Calculated properties

## V_O + NH complex near the a-Al2O3/a-InGaZnO4 interface, distance from interface 2 into the amorphous InGaZnO4: 0.7 Å
HSE06 hybrid DFT results
remark: one site in one model; the passivant doesn't stay bonded at the defect; this method missed its lab check
isotropic N-14 hyperfine coupling of the atom with the most spin (charge state +3): 32.7 MHz

## O vacancy with 2 N in place of 2 O beside it near the interface of amorphous SiO2 on amorphous InGaZnO4, distance from interface 1 into the amorphous InGaZnO4: 1.3 Å
HSE06 hybrid DFT results
remark: one site in one model; this method missed its lab check
isotropic N-14 hyperfine coupling of the atom with the most spin (charge state +1): 28.1 MHz

## missing O atom with N added, near the boundary of amorphous HfO2 on amorphous InGaZn4O7, distance from interface 1 into the amorphous InGaZn4O7: 1.8 Å
HSE06 hybrid DFT results
remark: one site in one model; this method missed its lab check
isotropic N-14 hyperfine coupling of the atom with the most spin (charge state 0): 30.2 MHz

## missing O atom with N added, near the boundary of amorphous Al2O3 on amorphous InGa3Zn2O8, distance from interface 2 into the amorphous Al2O3: 0.4 Å
HSE06 hybrid DFT results
remark: one site in one model; this method missed its lab check
isotropic N-14 hyperfine coupling of the atom with the most spin (charge state +4): 49.2 MHz

## an O vacancy with 2 N in place of 2 O beside it near the interface of amorphous Al2O3 on amorphous InGaZn4O7, 0.1 Å into the amorphous Al2O3 from interface 1
HSE06 hybrid DFT results
remark: one site in one model; the defect moves or rebonds away from this site; this method missed its lab check
isotropic N-14 hyperfine coupling of the atom with the most spin (charge state +1): 26.9 MHz

## O vacancy with 2 N in place of 2 O beside it near the interface of amorphous HfO2 on amorphous In2O3, distance from interface 1 into the amorphous In2O3: 2.4 Å
HSE06 hybrid DFT results
remark: one site in one model; this method missed its lab check
isotropic N-14 hyperfine coupling of the atom with the most spin (charge state +4): 15.8 MHz

## missing O atom with N added, near the boundary of amorphous HfO2 on amorphous InGa3Zn2O8, distance from interface 1 into the amorphous InGa3Zn2O8: 0.7 Å
HSE06 hybrid DFT results
remark: one site in one model; this method missed its lab check
isotropic N-14 hyperfine coupling of the atom with the most spin (charge state +2): 33.6 MHz

## V_N near the SiO2/Si3N4 interface, a-Si3N4 side, 5.8 Å from interface 1, site with 3 Si nearest neighbors
HSE06 hybrid DFT results
remark: one site in one model; the carrier is trapped on other atoms nearby; this method missed its lab check
isotropic N-14 hyperfine coupling of the atom with the most spin (charge state +2): 29.3 MHz